Within DFT-r2SCAN, Bi3Ca4Au4Sb (P-43m) is found to have a crystallographic density Dx of 8.690 g/cm3, an average nearest-neighbor distance of 2.956 Å, a lattice constant a of 6.870 Å, an average distance d_avg from Bi to the 4 nearest atoms of 2.995 Å and an average distance d_avg from Sb to the 4 nearest atoms of 2.917 Å.